Simulation summary

## rhombohedral Cu3MgGeTc3O12 in R3
r2SCAN+U results
shear modulus μ: 84 GPa
modulus of elasticity: 222 GPa

## brezinaite (Cr3S4)
r²SCAN results
shear modulus μ: 44 GPa
modulus of elasticity: 111 GPa

## hexagonal MgMn3O4 in P63mc
r2SCAN+U results
shear modulus μ: 31 GPa
modulus of elasticity: 87 GPa

## hexagonal WRe3C4 in P-6m2
r²SCAN results
shear modulus μ: 273 GPa
modulus of elasticity: 674 GPa

## monoclinic Ge2MoO6 in C2/c
r2SCAN+U results
shear modulus μ: 50 GPa
modulus of elasticity: 125 GPa

## ZrNiP2 in P4/nmm
r²SCAN results
shear modulus μ: 81 GPa
modulus of elasticity: 209 GPa

## orthorhombic TiCrAs in Pnma
r²SCAN results
shear modulus μ: 84 GPa
modulus of elasticity: 207 GPa

## hexagonal CoPd2Cu in P-6m2
r²SCAN results
shear modulus μ: 62 GPa
modulus of elasticity: 166 GPa

## monoclinic Tm2S3 (thulium sesquisulfide) in P2/m
r²SCAN results
shear modulus μ: 22 GPa
modulus of elasticity: 56 GPa

## tetragonal Ba3Mn4Zn3As4Te4 in I-4m2
r2SCAN+rVV10 results
shear modulus μ: 26 GPa
modulus of elasticity: 67 GPa

## Cr3ZnN in P-4m2
r²SCAN results
shear modulus μ: 81 GPa
modulus of elasticity: 202 GPa

## cubic La3Os3O11 in Pn-3
r²SCAN results
shear modulus μ: 83 GPa
modulus of elasticity: 215 GPa

## rhombohedral MoCrB4 in R-3m
r²SCAN results
shear modulus μ: 218 GPa
modulus of elasticity: 513 GPa

## triclinic Ca2Fe3IrGe4 in P1
r²SCAN results
shear modulus μ: 53 GPa
modulus of elasticity: 134 GPa

## trirutile Cr2TeO6
r2SCAN+U results
shear modulus μ: 117 GPa
modulus of elasticity: 299 GPa

## Cr4Pd in I4/m
r2SCAN+rVV10 results
shear modulus μ: 77 GPa
modulus of elasticity: 189 GPa